Simulation summary

Calculations on an isolated pair of neutral H and Hf atoms (lowest electronic state found, classical scattering by the repulsive part of the potential, Hf striking H at rest, by laboratory energy) with scalar-relativistic r²SCAN (remark: not checked against measurements) yield an elastic stopping cross section at 17807 eV of 233 eV Å², an elastic stopping cross section at 53422 eV of 340 eV Å², an elastic stopping cross section at 178073 eV of 441 eV Å² and an elastic stopping cross section at 534220 eV of 490 eV Å². Calculations on an isolated system of one neutral fluorine atom and one neutral zinc atom (classical trajectories on the repulsive branch of the lowest potential curve found, F impinging on stationary Zn, laboratory impact energy) with scalar-relativistic r²SCAN (remark: not checked against measurements) yield an elastic stopping cross section at 129 eV of 110 eV Å², an elastic stopping cross section at 387 eV of 189 eV Å², an elastic stopping cross section at 1291 eV of 299 eV Å² and an elastic stopping cross section at 3872 eV of 413 eV Å². Calculations on an isolated system of one neutral krypton atom and one neutral cesium atom (classical trajectories on the repulsive branch of the lowest potential curve found, Cs impinging on stationary Kr, laboratory impact energy) with scalar-relativistic r²SCAN (remark: not checked against measurements) yield an elastic stopping cross section at 259 eV of 749 eV Å², an elastic stopping cross section at 776 eV of 1310 eV Å², an elastic stopping cross section at 2586 eV of 2300 eV Å² and an elastic stopping cross section at 7758 eV of 3600 eV Å². Calculations on an isolated system of one neutral cobalt atom and one neutral tin atom (classical trajectories on the repulsive branch of the lowest potential curve found, Sn impinging on stationary Co, laboratory impact energy) with scalar-relativistic r²SCAN (remark: not checked against measurements) yield an elastic stopping cross section at 301 eV of 582 eV Å², an elastic stopping cross section at 904 eV of 1100 eV Å², an elastic stopping cross section at 3014 eV of 1970 eV Å² and an elastic stopping cross section at 9043 eV of 3160 eV Å². With scalar-relativistic r²SCAN, we obtain for an isolated system of one neutral arsenic atom and one neutral osmium atom (classical trajectories on the repulsive branch of the lowest potential curve found, Os impinging on stationary As, laboratory impact energy) (remark: not checked against measurements) an elastic stopping cross section at 354 eV of 669 eV Å², an elastic stopping cross section at 1062 eV of 1310 eV Å², an elastic stopping cross section at 3539 eV of 2470 eV Å² and an elastic stopping cross section at 10617 eV of 4160 eV Å². With scalar-relativistic r²SCAN, we obtain for an isolated system of one neutral lithium atom and one neutral yttrium atom (classical trajectories on the repulsive branch of the lowest potential curve found, Li impinging on stationary Y, laboratory impact energy) (remark: not checked against measurements) an elastic stopping cross section at 108 eV of 30.4 eV Å², an elastic stopping cross section at 323 eV of 45.1 eV Å², an elastic stopping cross section at 1078 eV of 62.0 eV Å² and an elastic stopping cross section at 3234 eV of 67.7 eV Å². With scalar-relativistic r²SCAN, we obtain for an isolated pair of neutral Mg and Ru atoms (lowest electronic state found, classical scattering by the repulsive part of the potential, Mg striking Ru at rest, by laboratory energy) (remark: not checked against measurements) an elastic stopping cross section at 124 eV of 137 eV Å², an elastic stopping cross section at 372 eV of 243 eV Å², an elastic stopping cross section at 1240 eV of 397 eV Å² and an elastic stopping cross section at 3721 eV of 567 eV Å². Calculations on an isolated system of one neutral lithium atom and one neutral beryllium atom (classical trajectories on the repulsive branch of the lowest potential curve found, Li impinging on stationary Be, laboratory impact energy) with scalar-relativistic r²SCAN (remark: not checked against measurements) yield an elastic stopping cross section at 177 eV of 59.6 eV Å², an elastic stopping cross section at 531 eV of 70.0 eV Å² and an elastic stopping cross section at 1770 eV of 60.0 eV Å². With scalar-relativistic r²SCAN, we obtain for an isolated system of one neutral aluminum atom and one neutral titanium atom (classical trajectories on the repulsive branch of the lowest potential curve found, Al impinging on stationary Ti, laboratory impact energy) (remark: not checked against measurements) an elastic stopping cross section at 156 eV of 228 eV Å², an elastic stopping cross section at 469 eV of 378 eV Å², an elastic stopping cross section at 1564 eV of 552 eV Å² and an elastic stopping cross section at 4691 eV of 736 eV Å². With scalar-relativistic r²SCAN, we obtain for an isolated system of one neutral zirconium atom and one neutral osmium atom (classical trajectories on the repulsive branch of the lowest potential curve found, Os impinging on stationary Zr, laboratory impact energy) (remark: not checked against measurements) an elastic stopping cross section at 309 eV of 636 eV Å², an elastic stopping cross section at 926 eV of 1310 eV Å², an elastic stopping cross section at 3085 eV of 2590 eV Å² and an elastic stopping cross section at 9256 eV of 4330 eV Å². With scalar-relativistic r²SCAN, we obtain for an isolated system of one neutral cobalt atom and one neutral tungsten atom (classical trajectories on the repulsive branch of the lowest potential curve found, W impinging on stationary Co, laboratory impact energy) (remark: not checked against measurements) an elastic stopping cross section at 412 eV of 590 eV Å², an elastic stopping cross section at 1236 eV of 1180 eV Å², an elastic stopping cross section at 4119 eV of 2340 eV Å² and an elastic stopping cross section at 12358 eV of 3940 eV Å². Calculations on an isolated system of one neutral nickel atom and one neutral strontium atom (classical trajectories on the repulsive branch of the lowest potential curve found, Sr impinging on stationary Ni, laboratory impact energy) with scalar-relativistic r²SCAN (remark: not checked against measurements) yield an elastic stopping cross section at 249 eV of 440 eV Å², an elastic stopping cross section at 748 eV of 847 eV Å², an elastic stopping cross section at 2493 eV of 1620 eV Å² and an elastic stopping cross section at 7479 eV of 2530 eV Å².